crystal & case & functional & remark & result \\
\hline
SiO$_2$ on 4H-SiC(0001) and (000-1) & Si atom (bonded to 3 O at 1.62 to 1.69 Å and 1 C at 1.85 Å; 2.6 Å from the defect's centre; 0.9 Å into the amorphous SiO2 from the interface at the C face (000-1) of 4H-SiC) at an O vacancy (charge +2; 1.7 Å into the amorphous SiO2 from the interface at the C face (000-1) of 4H-SiC) in a stack & HSE06 ΔSCF & atoms' shifts narrowly missed their lab check; one small model of the interface; the frozen core made Si's shifts 12% too large in test molecules & Si 2p core-level shift (CLS) referenced to the same atom in the defect-free cell 0.61 eV \\
dissociative ionization of gas-phase SiClI$_2$ by electron impact to give SiClI⁺ + I + 2e⁻ & - & r2SCAN-D4//ωB97X-D3(BJ) & not checked against measurements & thermochemical reaction threshold ΔE(0 K) 10.61 eV \\
dissociative ionization of gaseous W(CO)$_3$(N$_2$) by electron impact to give W(CO)$_3$ + N$_2$⁺ + 2 e⁻ & - & r2SCAN-D4//ωB97X-D3(BJ) & not checked against measurements & thermochemical reaction threshold ΔE(0 K) 16.81 eV \\
diamond cubic Si & V$_{\mathrm{Si}}$–Te$_{\mathrm{Si}}$ complex, N↑ − N↓ equivalent to 1 μB at q = -1 and 0 μB at q = -2 & DFT (r2SCAN) & it has rearranged away from the named sites; such energies were too low in their lab check & E$_{opt}$ (vertical), electron photoionization to the conduction band from charge -2 0.16 eV; vertical emission energy for radiative hole capture at charge state -2 0.62 eV \\
gas-phase reaction GeMe3F → GeMe3 + F & - & ωB97M-V//PBE0-D3(BJ) in PySCF & - & bond-breaking enthalpy at 298 K 565.9 kJ mol⁻¹ \\
Nb(NtBu)(NEt2)3 adsorbed on α-cristobalite SiO2(101) with 4.9 single silanols per nm² & coverage 0.61 per nm², intact & ωB97M-V//r2SCAN+rVV10 & the same calculation in r2SCAN+rVV10 missed its lab check; at best metastable, as a reacted form is lower in r2SCAN+rVV10 & adsorption energy (negative if bound) -1.24 eV \\
decomposition of surface-bound SiHOC(CH$_3$)(CHC(CH$_3$)(O)) to adsorbed acetylacetonate and adsorbed SiH on iridium (211) & acac: acetylacetonate & harmonic transition-state theory on optB88-vdW//rev-vdW-DF2 & the same calculation in rev-vdW-DF2 missed its lab check on barriers & lg(k$_{fwd}$/s⁻¹) at 200 °C 7.4; lg(k$_{fwd}$/s⁻¹) at 300 °C 8.4; lg(k$_{fwd}$/s⁻¹) at 400 °C 9.2; log10 of the backward rate constant in site⁻¹ s⁻¹ at 300 °C and unit coverages 4.1 \\
decomposition of surface-bound RhCl(PF₃)₂ to surface-bound Rh(PF₃)₂ and Cl on Rh(111) with 6.4 coadsorbed CH₃ per nm² & surface cell area 1.57 nm² & harmonic transition-state theory on r2SCAN+rVV10//rev-vdW-DF2 & the same calculation in rev-vdW-DF2 missed its lab check on clean surfaces' barriers; the saddle has no imaginary mode on a rigid slab; the slab's lower magnetic state isn't used; may be too fast, as any rise to the separated fragments isn't counted & lg(k$_{fwd}$/s⁻¹) at 200 °C 9.6; lg(k$_{fwd}$/s⁻¹) at 300 °C 10.1; lg(k$_{fwd}$/s⁻¹) at 400 °C 10.6; log10 of the probability of reaction per impinging gas molecule at 300 °C, provided the layer does not block it 0.0 \\
one Al atom on free-standing monolayer 1H-WSe2 with a vacancy of one W and three of its Se neighbours (cut from the upper face) & - & r2SCAN+rVV10 & this method missed its lab check & E$_b$ at the lowest-energy site, relative to the free atom (positive = bound) 4.34 eV; E$_{TS}$ − E$_{free}$ atom for penetration through the sheet -2.61 eV; energy change on moving one Al atom from the bulk to its most stable site -0.61 eV; transition-state energy for passing through the sheet, relative to bulk Al 1.12 eV; energy at the global minimum site vs. adatom on the pristine sheet -3.39 eV; energy of the penetration transition state referenced to the adatom on the pristine sheet -1.66 eV \\
breakdown of SiH$_3$CH$_3$ already adsorbed on Si/Ti-terminated Ti$_5$Si$_3$(0001) into CH$_3$* and SiH$_3$* & - & RPBE//rev-vdW-DF2 & not checked against measurements; its magnetic state may differ from rev-vdW-DF2's; the program warned about an electronic state & ΔE$_{rxn}$ (species adsorbed separately) -0.27 eV \\
amorphous InGaZnO$_4$ with a low mass density of 5.53 g cm⁻³ & O atom (bonded to 2 In and 2 Zn; 2.53 Å from the defect) at an O vacancy (charge 0; the missing O was bonded to 2 In and 2 Zn; nearest metals In at 1.6 Å, In at 1.9 Å, Zn at 2.4 Å, Zn at 3.1 Å and Ga at 3.6 Å) & DFT (r2SCAN) & such values missed their lab check; a learned potential made the glass & ¹⁷O NMR quadrupolar coupling parameter C_Q -1.47 MHz; asymmetry parameter of the nuclear quadrupole interaction 0.79 \\
wurtzite GaN & V$_{\mathrm{N}}$–Sc$_{\mathrm{Ga}}$ complex, net spin moment: 0 μB for charge +3, 1 μB for charge +2, metastable defect configuration for charge +3 & DFT (r2SCAN) & the pair isn't bound at some charges; one charge would lose its carrier to a band & ΔQ (+3/+2) 3.31 amu^½ Å; largest atomic displacement between the +3 and +2 charge states 0.23 Å \\
zircon (ZrSiO$_4$) & V$_{\mathrm{Si}}$, charge -3, spin 1/2, about Cs symmetry, nucleus: Zr with 8 O at 2.06 to 2.27 Å, 2.06 Å from the atom with the most spin & PBEsol on HSE06 geometries & this charge is never the stable one; the isotropic part is numerically unsure by about 3 MHz; the isotropic part lacks core polarization & isotropic hyperfine parameter a for zirconium-91 2.36 MHz \\
HfO$_2$ (amorphous) & one Ne atom, at one supercell's bottleneck, ringed by 4 Hf and 4 O atoms and centred 1.37 Å from the nearest atom of the empty host, with a closest Ne–O contact of 2.12 Å & r2SCAN+rVV10 & not checked against measurements; a learned potential made the glass; bonds of the glass change & E$_a$ for permeation (highest transition state on the easiest route through the glass vs. the free gas) 3.68 eV; migration barrier from the lowest-energy site to the highest saddle point on the most favorable path through the glass 3.01 eV; ZPE correction to the permeation barrier 0.05 eV \\
the reaction Al(CH2CHCH2)(CH3)2* → Al(CH2CHCH2)(CH3)* + CH3* on Al/Ni-terminated NiAl(110) & - & harmonic transition-state theory on optB88-vdW//rev-vdW-DF2 & the same calculation in rev-vdW-DF2 missed its lab check on barriers & lg(k$_{fwd}$/s⁻¹) at 200 °C 7.5; lg(k$_{fwd}$/s⁻¹) at 300 °C 8.3; lg(k$_{fwd}$/s⁻¹) at 400 °C 9.0; log10 of the backward rate constant in site⁻¹ s⁻¹ at 300 °C and unit coverages 8.9; log10 of the reactive uptake coefficient per gas-surface collision at T = 300 °C -0.1 \\
Si0.5Ge0.5(100)-(2×1), with one H on each dimer atom & etch step (*Ge)2SiF2 + HF(g) → (*Ge)SiF3 + *GeH (HF breaking the Si-Ge back bond; once the site has reacted with 1 HF), at a site where one Si atom starts bonded to F at 1.60, F at 1.60, Ge at 2.37, Ge at 2.37 Å, 1.22 nm² cell & ωB97M-V//r2SCAN+rVV10 & not checked against measurements; one random arrangement of the alloy & initial-state adsorption energy E$_{ads}$ (negative values indicate binding) -0.28 eV; energy of the product relative to the separated reactants -1.15 eV \\
formation of MoNF$_3$* and HF* from Mo(HF)NF$_3$* on the Mo/N-terminated (001) facet of β-phase Mo$_2$N & - & rev-vdW-DF2 & this method puts whole depositions too far uphill & ΔE$_{rxn}$ (species adsorbed separately) -0.06 eV \\
yttrium ad-atom on a single freestanding sheet of 2H-phase MoS$_2$ & - & r2SCAN+rVV10 + SOC & the same atoms are lower as another defect; such values missed their lab check & ε(+/0) − E$_v$ 1.15 eV; E$_c$ − ε(+/0) 0.58 eV; CTL (+1/0) w.r.t. vacuum -4.97 eV; ε(0/−) − E$_v$ 1.99 eV; E$_c$ − ε(0/−) -0.26 eV; CTL (0/-1) w.r.t. vacuum -4.14 eV \\
SiH$_2$Cl$_2$(a) → SiHCl$_2$(a) + H(a) on the Ru(0001) facet & - & rev-vdW-DF2 & this method missed its lab check; it probably has a faster way to split; no saddle, as the path falls straight to the products; a reactant or product has no intact minimum & E$_{max}$ of the proposed path vs. gas-phase reactant -0.47 eV \\
a-HfO$_2$/a-InGaZnO$_4$ stack & interstitial H (charge +1; 0.5 Å into the amorphous HfO2 from the interface; nearest its centre are H at 0.0 Å, O at 1.0 Å and O at 2.2 Å) in a stack & PBEsol on HSE06 geometries & atoms' shifts narrowly missed their lab check; one small model of the interface & initial-state contribution to the defect-induced O 1s binding-energy shift of an atom 1.0 Å from the defect's center 1.52 eV; initial-state contribution to the defect-induced O 1s binding-energy shift of an atom 2.2 Å from the defect's center 0.25 eV; initial-state contribution to the defect-induced Hf 4f binding-energy shift of an atom 2.6 Å from the defect's center 0.23 eV; initial-state contribution to the defect-induced Ga 2p binding-energy shift of an atom 2.6 Å from the defect's center 0.55 eV; initial-state contribution to the defect-induced O 1s binding-energy shift of an atom 2.8 Å from the defect's center 0.19 eV; initial-state contribution to the defect-induced In 3d binding-energy shift of an atom 2.8 Å from the defect's center 0.33 eV \\
amorphous In-Ga-Zn oxide (In:Ga:Zn = 2:1:1) & In atom (with a share of the trapped electrons; neighbours O at 2.04, 2.08, 2.20 and 2.22 Å; nearest metal Zn at 2.64 Å; 2.11 Å from the defect) at an O vacancy (charge 0; the missing O was bonded to 3 In and 1 Zn; nearest metals Zn at 1.7 Å, In at 2.1 Å, In at 2.1 Å, In at 2.6 Å and In at 3.5 Å) & r2SCAN ΔSCF & not checked against measurements; a learned potential made the glass & In 3d chemical shift in binding energy, referenced to the average of all In sites in the defect-free film -0.18 eV \\
gas-phase dissociation ZnMe(hfac)⁻ → ZnMe⁻ + hfac & hfac: hexafluoroacetylacetonato & ωB97M-V//ωB97X-D3(BJ) & not checked against measurements & D(0 K) 5.42 eV \\
SrTiO$_3$ perovskite containing 1 strontium vacancy and 1 oxygen vacancy per 8 formula units & lowest-energy config. found, stress = 0, SG Cm, pseudocubic a ≤ b ≤ c & PBEsol on r2SCAN+rVV10 geometries & not checked against measurements & average Born effective charge of Sr along the a axis 2.48 e; average Born effective charge of Sr along the b axis 2.48 e; average Born effective charge of Sr along the c axis 2.59 e; average Born effective charge of Ti along the a axis 6.79 e; average Born effective charge of Ti along the b axis 6.79 e; average Born effective charge of Ti along the c axis 6.39 e \\
amorphous In-Ga-Zn oxide (In:Ga:Zn = 3:1:2) & O atom (bonded to 1 In, 1 Ga and 1 Zn; 3.35 Å from the defect) at interstitial H (charge -1; as a hydroxyl; nearest metals Ga at 2.4 Å, In at 2.6 Å, In at 2.7 Å, Zn at 3.3 Å and In at 3.6 Å) & LAK on r2SCAN geometries & such values missed their lab check; a learned potential made the glass; it may ionize in a larger cell; metals trap two of the electrons, and in HSE06 such forms are almost never as stable as charge +1 & ¹⁷O NMR quadrupolar coupling parameter C_Q 4.66 MHz \\